Computed values

Calculations on Cu₂MgSiSe₄ (space group Pmn2₁, no. 31) with r2SCANh yield a net spin moment of 0.0 μB/atom.
With r2SCAN, we obtain for HgGa₄As₄Se (space group Cm, no. 8) a net spin moment of 0.0 μB/atom.
Calculations on Fe₂Co₃Ga (space group P6̄2m, no. 189) with r2SCAN yield a net spin moment of 1.7 μB/atom.
Calculations on Mg4VO5 (space group R-3m) with r2SCANh yield a net spin moment of 0.0 μB/atom.
Calculations on Tm₂CoIn₈ (space group P4/mmm, no. 123) with r2SCAN (remark: 4f moments left out; the magnetic order is undecided) yield a net spin moment of 0.0 μB/atom.
With r2SCAN, we obtain for NaCa₃Si₂N₅ (space group C2/c, no. 15) a net spin moment of 0.0 μB/atom.
Calculations on AgMgGaSe₃ (space group Cc, no. 9) with r2SCAN+rVV10 yield a net spin moment of 0.0 μB/atom.
With vdW-DF-cx, we obtain for LiPb₃O₆ (space group R3, no. 146) a net spin moment of 0.0 μB/atom.
Calculations on Zr₃Ru (space group Cmcm, no. 63) with r2SCAN yield a net spin moment of 0.0 μB/atom.
Calculations on SmMgAl₄ (space group F4̄3m, no. 216) with r2SCAN (remark: 4f moments left out) yield a net spin moment of 0.0 μB/atom.
Calculations on Zn₂MnTa₂O₈ (space group C2/c, no. 15) with r2SCAN+U yield a net spin moment of 0.0 μB/atom.
With r2SCAN, we obtain for D022 TaNi₃ a net spin moment of 0.0 μB/atom.
Calculations on ErBiCl₆ (space group Amm2, no. 38) with r2SCAN+rVV10 (remark: 4f moments left out) yield a net spin moment of 0.0 μB/atom.
Calculations on Cu2In2Se3S (space group C2) with r2SCANh yield a net spin moment of 0.0 μB/atom.
With r2SCAN, we obtain for TiW₂ (space group Fmmm, no. 69) (remark: the magnetic order is undecided) a net spin moment of 0.0 μB/atom.
With r2SCAN, we obtain for LaSiBO5 (space group P3121) a net spin moment of 0.0 μB/atom.